First-principles data

Ca5CrN5 (Pbcm); DFT (r2SCAN); VB1–VB2 splitting in the spin channel of the VBM 0.00 eV